With PET-OMat-S (machine-learned potential), we obtain for CsLaCdS3 (Cmcm) an E_form of -1.5 eV atom⁻¹. With DFT (PBEsol), we obtain for Ru3V (Pm-3m) a bulk elastic modulus of 306 GPa. With DFT (r2SCAN), we obtain for GaAuHf (F-43m) a volume per atom of 20 Å^3/atom. With HISS, we obtain for U2CuNiP4 (P-4m2) (1 + 1 superlattice) a calculated bandgap energy of 0.0 eV. With DFT (LDA), we obtain for Nb3Ta3Te2 (R32) ((1,1) superlattice) a calculated bandgap energy of 0.0 eV. With BEEF-vdW, we obtain for MoNbS4 (R3m) ((2,2) superlattice) an electronic DOS in a window of about ±0.4 eV centered on the Fermi energy of 0.376 states/eV per atom. Calculations on TiZrK2O6 (Cm) ((1,1) superlattice) with LAK (remark: doubtful: it includes the strain energy of another functional's geometry) yield an E_form of -2.7 eV atom⁻¹. With rev-vdW-DF2, we obtain for VZrTe4 (P-3m1) ((1,1) superlattice) an electronic DOS in a window of about ±0.4 eV centered on the Fermi energy of 0.644 states/eV per atom, a degree of spin polarisation around E_F of 47.27 % and a maximum spin magnetic moment on a single atom of 1.353 μ_B.